Calculated properties

| crystal | system | functional | remark | result |
|---|---|---|---|---|
| fully oxygen-covered TiN(111), with the O adatoms extending the N sublattice and a third of them carrying H | surface Ti atom (bonded to 3 O, and to 2 O of the adsorbate; 0.9 Å above the adsorbate-free surface's top heavy atom; one of 2 alike) beside intact adsorbed RuO4, θ = 1.08 nm⁻² | r²SCAN on r²SCAN+rVV10 geometries | an idealized termination; partly dissociated, with a bond stretched by over 18%; a bond of the surface opens | ground-state QTAIM charge of Ti 2.19 e; Bader atomic charge q(Ti) in the core-hole final state, hole charge counted 1.83 e; highest minus lowest initial-state Ti 2p3/2 core-level shift (CLS) among like atoms 0.09 eV |
| diamond cubic silicon | substitutional In atom adjacent to O in an interstitial position, charge 0, spin 1/2, about Cs symmetry, nucleus: Si with 1 O at 1.62 Å, 2 Si at 2.30 Å and 1 In at 2.65 Å, with the most spin | PBEsol on HSE06 geometries | the isotropic part lacks core polarization | ²⁹Si isotropic hf coupling (A$_{xx}$ + A$_{yy}$ + A$_{zz}$)/3 -73.0 MHz; ²⁹Si anisotropic hyperfine parameter b (with A∥ = a + 2b) -24.2 MHz |